{"compound": "monoclinic Ca₂Ru₃B₅ (calcium ruthenium boride)", "space_group": "C2", "method": "PBE", "theoretical band gap [eV]": 0.00}
{"compound": "Li9Pd2", "space_group": "C2/m", "method": "r2SCAN", "theoretical band gap [eV]": 0.00}